Calculated properties

At the r²SCAN+rVV10 level, rearranged OH-terminated amorphous Ta2O5 after adsorption of 0.8 HCl/nm² (1.27 nm² surface cell) (remark: from a provisional projection; one patch of a glass that a learned potential made; the starting surface has a lower form) shows a pre-modification mean ICOHP of the back bonds to Ta that survive, at surface O that becomes bonded to 1 added H of -6.59 eV and a mean ICOHP per intact O–Ta back bond in the modified surface, surface O carrying 1 added H of -4.23 eV.